Calculated properties

formula; symmetry; theory; largest eigenvalue of the hole effective mass tensor [m_0]; DOS effective mass m*_DOS (holes) [m_0]; N_v at 300 K [cm⁻³]
CaIrO4; Pc; HSE06 hybrid DFT; 27; 8.1; 5.8e+20
AgHg2InTe4; I-42m; HSE06 with spin–orbit coupling; 0.47; 0.52; 9.4e+18
trigonal BiGeTe3; P-31m, No. 162; HSE06 with spin–orbit coupling; 0.20; 0.11; 9.7e+17
trigonal FeTi3S6; P-31c, No. 163; HSE06 hybrid DFT; 1.1; 1.6; 5.1e+19